Computed values

According to r2SCAN+rVV10, Tl₂SrI₈ (C2/m, monoclinic) has a formation energy of -0.7 eV per atom.
According to DFT-r2SCAN, CuMgScS3 (P21/m) has a formation energy of -1.4 eV per atom.
According to r2SCAN+rVV10, C₈H₂₀AlN₃ (P-1, triclinic) has a formation energy of -0.1 eV per atom.
At the DFT-r2SCAN level, ordered W₀.₇₅Mo₀.₂₅Mn₂ (P3m1, trigonal) shows a formation energy of 0.1 eV per atom.
At the r2SCAN+rVV10 level, RbKIn₂I₄ (P2/m, monoclinic) shows a formation energy of -1.1 eV per atom.
At the DFT-r2SCAN level, MgRuGa (Amm2, orthorhombic) shows a formation energy of -0.2 eV per atom.
At the DFT-r2SCAN level, Y₂MnN₃ (Immm, orthorhombic) shows a formation energy of -1.5 eV per atom.
According to DFT-r2SCAN, Sr₃YSn₆ (R-3c, rhombohedral) has a formation energy of -0.6 eV per atom.
According to DFT-r2SCAN, Rh₂GaSi (P4/mmm, tetragonal) has a formation energy of -0.7 eV per atom.
At the DFT-r2SCAN level, Rb₂Li₂BaF₇ (I4/mmm, tetragonal) shows a formation energy of -3.1 eV per atom.
At the r2SCAN+rVV10 level, RbTl₂PaTe₄ (P2/m, monoclinic) shows a formation energy of -0.8 eV per atom.
At the DFT-r2SCAN level, Sr₂YPt₄Ga₃ (P-4m2, tetragonal) shows a formation energy of -1.0 eV per atom.
At the DFT-r2SCAN level, HfPd6Cu (P4/mmm) shows a formation energy of -0.5 eV per atom.
According to DFT-r2SCAN, Y₃ZrAl₈ (P3m1, trigonal) has a formation energy of -0.6 eV per atom.
At the r2SCAN+rVV10 level, Pd₂Bi₃ (R-3c, rhombohedral) shows a formation energy of -0.2 eV per atom.
According to DFT-r2SCAN, VCu (P2₁/m, monoclinic) has a formation energy of 0.1 eV per atom.